{"formula": "Fe3AlH", "sg": "Pm-3m", "case": "-2.4% uniaxial strain along [110]", "xc": "MACE-MPA-0 (machine-learned potential)", "strain energy per atom [meV/atom]": 4.742, "uniaxial normal stress (compression negative) [GPa]": -6.690}